Computed values

Q: What does DFT-r2SCAN give for Ru diffusing by the vacancy mechanism in molybdenum phosphide in P-6m2 (substitutional on the P site, paired with a P vacancy, chemical potentials limited by the elemental phases or spontaneous vacancy formation, competing compounds neglected) (remark: this method missed its lab check; an upper bound; a lower path may be missing; diffusion in real samples may be far faster)?
A: The Mo-rich activation energy for diffusion via equilibrium vacancies is 2.81 eV and the P-rich activation energy for diffusion via equilibrium vacancies is 4.22 eV.

Task: estimate the rev-vdW-DF2//r2SCAN+rVV10 result for the reaction RuCp2 → C10H9Ru* + H* (by C-H scission; RuCp2 = bis(cyclopentadienyl)ruthenium) on bare (111) face of copper (cell footprint 0.88 nm²) (remark: r2SCAN+rVV10 missed its lab check on barriers).
Answer: transition-state energy relative to the adsorbed state 1.03 eV and energy of the transition state with respect to the separated reactants 0.47 eV

Q: What does r2SCAN ΔSCF on r2SCAN+rVV10 geometries give for a C atom (bonded to 3 H and N; one of 8 alike) of intact adsorbed Hf(NMe2)4 on half-monolayer (2×1) phase of O in triply coordinated sites on Mo(110) (0.89 nm⁻² coverage) (remark: not checked against measurements; partly dissociated, with a bond stretched by over 18%; at best metastable, as a reacted form is lower)?
A: The initial-state C 1s CLS (ref.: C bonded to 3 H and N in gas-phase TDMAHf, work function Φ of the adsorbate-free surface added) is 1.35 eV.

Task: estimate the LC-ωPBE-D3(BJ)/SMD//B3LYP-D4 result for the cleavage of the Si–Si bond in the Si cluster model SiH(SiH3)2-SiH3 by aqueous NH2O⁻ (extra explicit waters: 3, etchant: 1 M, mechanism: associative) (remark: this method missed its lab check).
Answer: Gibbs free energy of the reactant complex relative to the separated reactants at 25 °C 28.5 kJ mol⁻¹, Gibbs energy of activation Δ‡G for TS1 measured from the isolated reactants (formation of the Si-O bond, 25 °C) 34.8 kJ mol⁻¹, ΔG of the first intermediate (adduct) vs. separated reactants at 25 °C 20.2 kJ mol⁻¹, ΔG of the second intermediate vs. separated reactants (bond broken, new group bound to the center, 25 °C) 66.5 kJ mol⁻¹, free energy of the third transition state (Si–O bond forming, hydrogen transfer) with respect to the isolated reactants at 25 °C 84.9 kJ mol⁻¹ and G(product complex) − G(separated reactants) at 25 °C -37.1 kJ mol⁻¹

Task: estimate the HSE06 on r2SCAN+rVV10 geometries result for Ce-doped tetragonal ZrO2 (P42/nmc) with 6.25% of the cation sites substituted (in-plane lattice fixed to the polar phase's (111) plane at +3% biaxial strain, most stable orientation of this phase, one Zr30Ce2O64 special quasirandom structure) (remark: not checked against measurements; the tetragonal cell is distorted, and is tetragonal only on average).
Answer: HOMO energy relative to the polar Pca2_1 film, anion-aligned -0.09 eV and conduction band minimum relative to that of the polar Pca21 film (aligned at the anions) -0.02 eV

Task: estimate the r2SCAN+rVV10 result for GaMe3 adsorbed on θ-TaN(0001), with a full layer of NH in the places of the next N (adsorbed without dissociation, 1.12/nm²) (remark: an idealized termination).
Answer: surface distortion energy 0.03 eV, deformation energy of the adsorbate 0.03 eV, adsorbate-slab interaction energy, excluding deformation energies -0.68 eV and nonlocal correlation contribution to the adsorption energy (dispersion) -0.42 eV

Task: estimate the r2SCAN+rVV10 result for atomic F adsorbed on bare zinc-blende ZnS(110) (adsorbate density 0.82 nm^-2) (remark: a bond of the surface opens).
Answer: net Bader charge of the adsorbate -0.80 e, VL shift upon adsorption -0.01 eV and unsigned net spin moment of the adsorbate by Hirshfeld population analysis 0.00 μB

Task: estimate the PBE0-D3(BJ)//ωB97X-D3(BJ) result for the gas-phase dissociative electron attachment e⁻ + AlMe2(O2CH) → AlMe2⁻ + O2CH (remark: not checked against measurements).
Answer: thermochemical reaction threshold ΔE(0 K) 4.97 eV

Q: What does r2SCAN+rVV10 give for the etch step (*O)2SiF2 + COF2(g) → (*O)SiF3 + *OCOF (COF2 breaking the Si-O back bond) on amorphous SiO2 slab carrying 4.1 F atoms per nm² of surface (Si site, starting coordination 2 F (1.56, 1.58 Å) + 2 O (1.60, 1.61 Å), rupture of the 1.61 Å bond, lateral cell area 1.45 nm²) (remark: one edge is a state of the slab's back; one patch of a glass that a learned potential made; one site of one small amorphous model; the surface is metastable, as it has a lower form)?
A: The computed electronic band gap of the thin slab prior to the step, with surface states included is 6.49 eV, the computed band gap of the thin slab at the transition state, including surface states is 6.46 eV and the computed thin-slab band gap including surface states with the products adsorbed is 6.26 eV.

Q: What does ωB97M-V/SMD//B3LYP-D4 give for the rupture of the B–O bond of B(OH)F-OSi(OH)3 (a molecular model of borosilicate glass) by the HF2⁻ anion in water (extra explicit waters: 3, etchant: 1 M, mechanism: associative) (remark: this method missed its lab check)?
A: The gas-phase electronic term ΔE‡_gas of the Gibbs energy of activation at 25 °C is 5.4 kJ mol⁻¹, the solvation contribution to the Gibbs free energy of activation (implicit solvent, 25 °C) is 42.2 kJ mol⁻¹, the contribution of the zero-point energy change to the free energy of activation at 25 °C is 4.9 kJ mol⁻¹, the thermal enthalpy contribution to the Gibbs free energy of activation at 25 °C is -1.7 kJ mol⁻¹ and the contribution of the entropy of activation to ΔG‡ at 25 °C (−TΔS‡) is 3.4 kJ mol⁻¹.

Task: estimate the PBEsol on HSE06 geometries result for a Sb_Zr center in monoclinic zirconia in P21/c (charge 0, spin 1/2, about C1 symmetry, nucleus: O with 1 Sb at 2.04 Å and 2 Zr at 2.09 to 2.17 Å, 2.04 Å from the atom with the most spin) (remark: this charge is never the stable one).
Answer: ¹⁷O hyperfine coupling (Axx + Ayy + Azz)/3 -55.7 MHz, uniaxial hyperfine constant b of the oxygen-17 nucleus (A∥ = a + 2b) -13.0 MHz, oxygen-17 quadrupole coupling constant (QCC) -4.33 MHz and spin-up minus spin-down electron count in the atom's Voronoi cell 0.085 electrons

Q: What does LC-ωPBE-D3(BJ)/SMD//B3LYP-D4 give for the cleavage of the Ge–Ge bond in Ge(GeH3)2(OH)-GeH3 (Ge cluster model) by HF in aqueous solution (direct mechanism with no adduct intermediate, 3 additional explicit waters, etchant concentration 1 mol/L) (remark: this method missed its lab check; the change with temperature is unreliable; ωB97M-V's barriers for Ge and SiGe are far above those from measured etch rates)?
A: The log₁₀(k_TST/s⁻¹) per bond (80 °C, [etchant] = 1 M) is -11.5.

Task: estimate the transition-state theory on rev-vdW-DF2//r2SCAN+rVV10 (no better than guessing on published processes) result for the initial uptake of MoCl5 after the inhibitor aniline (100 Pa; a full layer wherever it stays) on bare Mo(110) versus α-cristobalite SiO2(101) with 4.9 Si-H per nm² (precursor pressure at the surface 10 Pa) (remark: this method missed its lab check on sticking probabilities; first steps on ideal surfaces, not a film's selectivity; the limits are for a further step that takes 1 s or no time; this approach missed its lab check on selectivity).
Answer: lower limit of log10 of the uptake rate on Mo(110) over that on H-terminated cristobalite (250 °C) 7.1, lower limit of log10 of the uptake rate on Mo(110) over that on H-terminated cristobalite (400 °C) 5.4, lower limit of log10 of the uptake rate on Mo(110) over that on H-terminated cristobalite (550 °C) 4.4, upper limit of log10 of the uptake rate on Mo(110) over that on H-terminated cristobalite (250 °C) 14.5, upper limit of log10 of the uptake rate on Mo(110) over that on H-terminated cristobalite (400 °C) 8.9 and upper limit of log10 of the uptake rate on Mo(110) over that on H-terminated cristobalite (550 °C) 7.3

Q: What does r2SCAN with semicore states give for an O atom (bonded to 1 In and 2 Ga at 1.84 to 2.15 Å) in amorphous In-Ga-Zn oxide (In:Ga:Zn = 1:3:2) (defect-free, quenched sample 3) (remark: such values missed their lab check; a learned potential made the glass)?
A: The ¹⁷O quadrupole coupling constant (C_Q) is 5.20 MHz.

Q: What does DFT-HSE06 give for interstitial N in wurtzite ZnO in P63mc (charge +2, spin 1/2, about Cs symmetry, nucleus: Zn with 4 O at 1.93 to 2.15 Å, 2.88 Å from the atom with the most spin, mean of 2 alike) (remark: this charge is never the stable one)?
A: The ⁶⁷Zn quadrupolar coupling constant CQ is 34.3 MHz, the nuclear quadrupole coupling asymmetry η is 0.13, the spin-up minus spin-down electron count in the atom's Voronoi cell is 0.007 electrons, the s-projected spin magnetization within the atom's PAW sphere is 0.002 electrons, the p-orbital spin population in the atom's PAW sphere is 0.003 electrons and the Nd↑ − Nd↓ in the atom's PAW sphere is 0.003 electrons.

Task: estimate the PBE0-D3(BJ)//ωB97X-D3(BJ) result for dissociative electron attachment to gas-phase Ni(O)H yielding H⁻ and NiO (remark: not checked against measurements; a ground state's spin is unsure).
Answer: thermochemical reaction threshold ΔE(0 K) 1.51 eV

Task: estimate the ωB97M-V//PBE0-D3(BJ) result for the gas-phase reaction Os(PF3)3 → Os(PF3)2 + PF3 (remark: this method missed its lab check; a ground state's spin is unsure).
Answer: reaction enthalpy for bond cleavage at 298 K 200.4 kJ mol⁻¹, ΔG (298 K, 1 bar) 151 kJ mol⁻¹, ΔG (500 K, 1 bar) 115 kJ mol⁻¹ and ΔG (700 K, 1 bar) 79 kJ mol⁻¹

Q: What does r2SCAN+rVV10 give for wurtzite Al0.75Sc0.25N with Zr on 18.8% of the cation sites and compensating vacancies on 6.25% of the cation sites (stress-free, one quasi-random Al24Sc12Zr9N48 cell) (remark: not checked against measurements)?
A: The lattice parameter a is 3.424 Å and the cell parameter c is 4.675 Å.

Task: estimate the rev-vdW-DF2 result for the surface reaction AlH2F* → AlHF* + H* on the Al-terminated γ-TiAl(110) surface.
Answer: Al-H bond length in the transition state (breaking bond) 2.13 Å, TS imaginary mode frequency with a frozen slab (absolute value) 388 cm-1, net atomic Bader charges summed over the adsorbate in the transition state -1.44 e and ZPVE correction to the forward barrier height -0.07 eV

Task: estimate the LDA on r2SCAN+rVV10 geometries result for a freestanding GaN thin film with (0001) orientation and 4 cation layers derived from the wurtzite structure (P63mc) (2×2 cell, with 1 × (N³⁻ added on the positive face and N³⁻ taken off on the negative face) per 35 Å² cell) (remark: not checked against measurements; unsure, as the film's gap is nearly or fully closed in r2SCAN+rVV10).
Answer: specific surface energy (mean of both faces) 2.8 J/m^2, excess energy over wurtzite bulk (P63mc) 774.9 meV per cation and ΔE_vac (P+ surface minus P− surface) -0.76 eV

Task: estimate the DFT-r2SCAN result for an H atom (neighbours Ga at 1.56 Å (which has 2 O), Ga at 1.96 Å (4 O); nearest O at 2.30 and 2.50 Å) at an O vacancy holding one H (charge 0; as H on metal; the missing O was bonded to 1 Ga and 2 Zn; nearest metals Ga at 1.6 Å, Zn at 1.7 Å, Zn at 2.3 Å, Ga at 3.2 Å and Ga at 3.4 Å) in amorphous ternary oxide containing gallium and zinc in a mole ratio of 1 to 1 (remark: not checked against measurements; a learned potential made the glass; this form is never the stable one in HSE06).
Answer: isotropic part of the ¹H hyperfine tensor 160 MHz, ¹H hyperfine coupling tensor principal component (smallest in magnitude) 158 MHz, middle eigenvalue of the ¹H hyperfine matrix (ordered by magnitude) 160 MHz and ¹H hyperfine coupling tensor principal component (largest in magnitude) 163 MHz

Task: estimate the ωB97M-V/SMD//B3LYP-D4 result for the reaction of NH3 with Al(OH)2(H2O)–NHAl(OH)2(H2O) (model compound for AlN) that cleaves the Al–N linkage in aqueous solution (3 extra explicit H2O, [etchant] = 1 M, incoming ligand coordinates to the metal first) (remark: this method missed its lab check; the metal has fewer neighbors than in many solids, so may react far more easily than its film; the metal may hold too few waters; ωB97M-V's barriers on metals are below measured ones; forms with a further bridge, which can be much lower, were left out).
Answer: gas-phase electronic term ΔE‡_gas of the Gibbs energy of activation at 25 °C 42.1 kJ mol⁻¹, solvation contribution to the Gibbs free energy of activation (implicit solvent, 25 °C) 28.7 kJ mol⁻¹, contribution of the zero-point energy change to the free energy of activation at 25 °C -6.3 kJ mol⁻¹, thermal enthalpy contribution to the Gibbs free energy of activation at 25 °C -2.1 kJ mol⁻¹ and contribution of the entropy of activation to ΔG‡ at 25 °C (−TΔS‡) 3.7 kJ mol⁻¹

Task: estimate the HSE06 on r2SCAN geometries result for an O atom (bonded to 1 In, 1 Ga and 2 Zn at 1.93 to 2.11 Å) in amorphous In-Ga-Zn oxide (In:Ga:Zn = 5:1:3) (defect-free, quenched sample 3) (remark: such values missed their lab check; a learned potential made the glass).
Answer: ¹⁷O quadrupole coupling constant (C_Q) 3.35 MHz

Q: What does DFT-PBEsol give for H interstitial in an Ru(0001)/amorphous HfO2/Ru(0001) stack (1.1 Å from the outermost atomic plane of the electrode at interface 1, 10.5×10¹³ cm⁻²) (remark: one site in one model; only its sign was checked against measurements)?
A: The change in n-type Schottky barrier height, ΔSBH_n (positive with rising EWF) is 0.01 eV.